{"formula": "AlB2InN4", "sg": "Cm, no. 8", "xc": "r²SCAN", "remark": "doubtful: the cell and its end members may not have kept one structure", "mixing energy relative to AlBN2 and InBN2 in the Cm structure [meV atom⁻¹]": 23.62}